[r2SCAN+rVV10] La7Bi2SbN2 (I4/mmm): R(450 nm) = 36 %, R(550 nm) = 33 %, R(633 nm) = 26 %, R(650 nm) = 26 %
[r²SCAN] MgTa5Ir6 (No. 71): R(450 nm) = 55 %, R(550 nm) = 56 %, R(633 nm) = 57 %, R(650 nm) = 56 %